At the BEEF-vdW level, an Al_La⁰ center in Al₃RhLa₃Ge₂ [P31m, #157] (27-atom cell) shows a density of states within about 0.4 eV of the Fermi energy of 0.473 states/eV per atom.

At the DFT-LDA level, PdGa5 [I4/mcm] (remark: doubtful) shows a density of states within about 0.4 eV of the Fermi energy of 0.256 states/eV per atom.